Calculated properties

crystal & symmetry & system & method & calculated VBM–CBM gap [eV] \\
\hline
CCl3F3Si & C2/m & at 2 GPa & rVV10 & 5.69 \\
Cu$_2$CoSn & F$\bar{4}$3m & on the lattice of Au2CoSn & SCAN & 0.00 \\
Ga2Te2ClBr & Cm & on the lattice of Al2Te2ClBr & HSE06+D3 & 2.05 \\
Ca3ZnO & Pm-3m & -1% biaxial strain in the (110) plane & BEEF-vdW & 0.00 \\
CO$_2$ phase III & - & at 2 GPa & DFT-LDA & 6.48 \\
Li2MgCdN2 & R3m & on the lattice of Li2MgZnN2 & HSEsol & 2.03 \\
C$_2$H$_4$N$_2$Te$_2$ & P2$_1$/c & - & rMGGAC & 1.42 \\
CsNaCd$_2$P$_2$ & P4mm & on the lattice of CsNaMg2P2 & HSE06 hybrid DFT & 0.88 \\
Hg3SnSe2Te2 & P4/mmm & - & HSE06 hybrid DFT & 0.00 \\
MgAu$_2$CoC & P4/mmm & on the lattice of MgRh2CoC & HSE06 hybrid DFT & 0.00 \\
ZnSnSSe & P63mc & +0.5% biaxial strain in the (0001) plane & revM11 & 5.23 \\
LaYScAlO$_6$ & R3 & - & HSE06 hybrid DFT & 6.27 \\
MnFe & P$\bar{6}$m2 & P-6m2 order with 56% unlike pairs & r2SCAN meta-GGA & 0.00 \\
Hf$_2$NbSe$_2$Te$_4$ & P3m1 & +4.5% biaxial strain in the (0001) plane & MN12-SX & 0.00 \\
Rh$_2$Mg$_2$Sn & P$\bar{3}$m1 & - & vdW-DF3-opt1 & 0.00 \\
Hf$_3$PAs & Cmcm & - & HISS & 0.00 \\